Computed values

When the (11-20) surface of GeHfO3 [R3m] (8.6 Å film) is calculated with HSE, the calculated minimum direct energy gap is 4.115 eV.

When Pt2S3Se [P21/m] is calculated with sX-LDA, the calculated minimum direct energy gap is 0.854 eV.

We ran HSEsol on a (010) slab of ordered Sn0.4Ge0.6S0.4Se0.6 [Cm] (5.9 Å thick film) and found that its calculated minimum direct energy gap is 0.956 eV.

We ran GGA-PBEsol on a (010)-oriented slab of ordered Ga0.5Al0.5N (roughly 8 Å in thickness, outermost Ga sites occupied by B) and found that its calculated minimum direct energy gap is 1.153 eV.

We ran HSE on a (10-10) slab of wurtzite LiBr (7.2 Å thick film) and found that its calculated minimum direct energy gap is 6.117 eV. In the lab, bulk LiBr (rock salt, Fm-3m) shows a band gap of 7.6 eV (mostly low-temperature values).

When a (100) slab of Ga2MgSiN4 [I-42m] (11.4 Å thick film) is calculated with HSE, the calculated minimum direct energy gap is 1.072 eV.

We ran r²SCAN on a (010) slab of ordered In0.4Ga0.6P0.2As0.8 [Imm2] (10.2 Å thick film) and found that its calculated minimum direct energy gap is 1.216 eV.

We ran N12-SX on Ba2SbSnP [P21/m] and found that its calculated minimum direct energy gap is 0.865 eV.

We ran HISS on InAl2P3 [Cc] and found that its calculated minimum direct energy gap is 2.808 eV.

We ran HSE06+D3 on a free-standing 2D crystal of Pt2Hf3Se10 [C2/m] (1-layer-thick film) and found that its calculated minimum direct energy gap is 1.430 eV.

We ran HISS on a (100)-oriented slab of CuAuRb2Te2 (~8 Å thick, indexed on the ordered crystal's axes, outermost Rb replaced by Tl) and found that its calculated minimum direct energy gap is 1.129 eV.

We ran r²SCAN+D3(BJ) on a free-standing 2D crystal of InSiTe3 [P-31m] (1-layer-thick film) and found that its calculated minimum direct energy gap is 1.174 eV.